Ti3CN2 (#164), neutral B in an interstitial position, 24-atom simulation cell, with respect to the elemental phases by DFT (r2SCAN) (remark: doubtful: it includes the strain energy of another functional's geometry) => E_form 3.6 eV
Y2Ni2Ge, film, in (100) orientation,, around 8 Å in thickness, indices relative to the ordered structure's axes by DFT (PBEsol) => electronic density of states near the Fermi level (within about 0.2 eV) 0.723 states/eV per atom